gas-phase dissociation ZnMe(OAc)⁻ → Zn(OAc)⁻ (rearranged) + CH3
functional: ωB97M-V//ωB97X-D3(BJ)
remark: not checked against measurements; the ion is at best metastable
dissociation energy at 0 K: 1.32 eV

gas-phase dissociation MoO2Cl(OiPr)⁻ → MoO2Cl + OiPr⁻
functional: ωB97M-V//ωB97X-D3(BJ)
remark: not checked against measurements
dissociation energy at 0 K: 4.50 eV

breakup of free HOF⁻ (a cluster of weakly interacting fragments) into the OH⁻ anion and neutral F
functional: ωB97M-V//ωB97X-D3(BJ)
remark: not checked against measurements
dissociation energy at 0 K: 3.10 eV

gas-phase dissociation Co(CO)(NO)(CNMe)⁺ → Co(CO)(NO)⁺ + CNMe, CNMe: methyl isocyanide
functional: ωB97M-V//ωB97X-D3(BJ)
remark: not checked against measurements; spin-contaminated
dissociation energy at 0 K: 2.27 eV

the gas-phase dissociation IrCl3(OH)⁻ → IrCl2(OH)⁻ + Cl
functional: ωB97M-V//ωB97X-D3(BJ)
remark: not checked against measurements
dissociation energy at 0 K: 3.65 eV

cleavage of free TaHF⁺ into TaF and H with the charge retained on the H fragment
functional: ωB97M-V//ωB97X-D3(BJ)
remark: not checked against measurements
dissociation energy at 0 K: 8.62 eV

gas-phase dissociation 4-NCC6H4NH2⁻ → C7H4N⁻ (SMILES N#Cc1cc[c]cc1) + NH2, parent molecule: 4-aminobenzonitrile
functional: ωB97M-V//ωB97X-D3(BJ)
remark: not checked against measurements; more diffuse functions might bind the anion more; the ion is at best metastable; a dipole-bound anion wouldn't show in this basis
dissociation energy at 0 K: 2.53 eV

gas-phase dissociation TaCl4(OCH2CF3)⁺ (rearranged) → TaCl4⁺ + OCH2CF3
functional: ωB97M-V//ωB97X-D3(BJ)
remark: not checked against measurements
dissociation energy at 0 K: 1.25 eV

the gas-phase dissociation HfCl2Br⁺ → HfCl2⁺ + Br
functional: ωB97M-V//ωB97X-D3(BJ)
remark: not checked against measurements
dissociation energy at 0 K: 4.22 eV

gas-phase dissociation Co(tBu-dad)⁺ → Co⁺ + tBu-dad, tBu-dad: 1,4-di-tert-butyl-1,4-diazabutadiene
functional: ωB97M-V//ωB97X-D3(BJ)
remark: not checked against measurements
dissociation energy at 0 K: 4.14 eV

gas-phase dissociation InMeI2⁻ → InMeI⁻ + I
functional: ωB97M-V//ωB97X-D3(BJ)
remark: not checked against measurements
dissociation energy at 0 K: 2.29 eV

gas-phase dissociation InMe2(NEt2)⁻ → InMe2 + NEt2⁻
functional: ωB97M-V//ωB97X-D3(BJ)
remark: not checked against measurements
dissociation energy at 0 K: 2.32 eV

the gas-phase dissociation Ti(OH)3⁺ → Ti(OH)2 + OH⁺
functional: ωB97M-V//ωB97X-D3(BJ)
remark: not checked against measurements
dissociation energy at 0 K: 10.57 eV

the gas-phase dissociation HfF2(NH3)⁺ → HfF(NH3)⁺ + F
functional: ωB97M-V//ωB97X-D3(BJ)
remark: not checked against measurements; spin-contaminated
dissociation energy at 0 K: 6.55 eV

gas-phase dissociation GeH2Me⁻ → GeHMe⁻ + H
functional: ωB97M-V//ωB97X-D3(BJ)
remark: not checked against measurements
dissociation energy at 0 K: 3.01 eV

CHCl⁻(g) → CCl⁻(g) + H(g)
functional: ωB97M-V//ωB97X-D3(BJ)
remark: not checked against measurements
dissociation energy at 0 K: 3.38 eV

gas-phase dissociation V(OiPr)3⁺ → V(OiPr)2 + OiPr⁺ (rearranged)
functional: ωB97M-V//ωB97X-D3(BJ)
remark: not checked against measurements
dissociation energy at 0 K: 2.60 eV

gas-phase dissociation Ti(allyl)Cl3⁻ → Ti(allyl)Cl2⁻ + Cl
functional: ωB97M-V//ωB97X-D3(BJ)
remark: not checked against measurements; a ground state's spin is unsure
dissociation energy at 0 K: 4.50 eV

gas-phase elimination of atomic bromine from PtBr$_{2}$⁺ yielding PtBr⁺
functional: ωB97M-V//ωB97X-D3(BJ)
remark: not checked against measurements; a ground state's spin is unsure
dissociation energy at 0 K: 1.99 eV

gas-phase elimination of an atomic fluorine anion from SnF$_{3}$(OH)⁻ to leave SnF$_{2}$(OH)
functional: ωB97M-V//ωB97X-D3(BJ)
remark: not checked against measurements
dissociation energy at 0 K: 3.37 eV

gas-phase dissociation Fe(CO)4(SMe2)⁻ (in loosely held pieces) → Fe(CO)3(SMe2)⁻ + CO
functional: ωB97M-V//ωB97X-D3(BJ)
remark: not checked against measurements; the double hybrid and the other functionals disagree
dissociation energy at 0 K: 1.24 eV

the gas-phase dissociation Sn(nBu)Cl2⁻ → SnCl2 + nBu⁻
functional: ωB97M-V//ωB97X-D3(BJ)
remark: not checked against measurements
dissociation energy at 0 K: 4.04 eV

the gas-phase dissociation AlH2(OH)⁻ → AlH(OH)⁻ + H
functional: ωB97M-V//ωB97X-D3(BJ)
remark: not checked against measurements; the ion is at best metastable
dissociation energy at 0 K: 2.46 eV

gas-phase dissociation InH2(OSiMe3)⁻ → InH(OSiMe3) + H⁻
functional: ωB97M-V//ωB97X-D3(BJ)
remark: not checked against measurements
dissociation energy at 0 K: 3.08 eV